crystal; symmetry; system; method; remark; net magnetization [μB per atom]
MnSnSe₄; P2/m; -; r2SCAN; -; 0.49
(100)-oriented Cs₄RuO₄ surface; I4/m; thickness t = 4.3 Å; r2SCAN; not the ground state; 0.22
MgVO3; Cmcm; (110) surface, 9.3 Å film; N12-SX; -; 0.20
(100)-oriented Ir₃Co surface; Imm2; thickness t = 4.0 Å; PBEsol; -; 0.63
(112̄0)-oriented PdNiCu₂ surface; R3̄m; thickness t = 7.8 Å; LDA; -; 0.09
(110)-oriented NaBa₂RuO₆ surface; Fm3̄m; thickness t = 11.6 Å; r2SCAN+rVV10; -; 0.10
(101̄0)-oriented Ti₂Cu₃Al surface; P6₃/mmc; thickness t = 4.3 Å; r2SCAN; -; 0.62
Mn₂Ni₁₂InGa; I4/mmm; -; r2SCAN; -; 0.82
K2MnGeF6; R-3; (10-10) surface, 5.2 Å film; HSE06; -; 0.50
(001)-oriented IrCo surface; I4₁/amd; thickness t = 9.3 Å; HISS; -; 1.06
(100)-oriented Fe₂NiAs surface; I4/mmm; thickness t = 5.2 Å; r2SCAN; -; 1.59
(100)-oriented Sr₂CoOsO₆ surface; I4/m; thickness t = 8.2 Å; r2SCAN+rVV10; -; 0.62